Cd4Pt4SiGe3 (space group Pm)
functional: r²SCAN+rVV10
remark: doubtful: it includes the strain energy of another functional's geometry
mixing energy relative to CdPtSi and CdPtGe in the Pnma structure: -1.521 meV/atom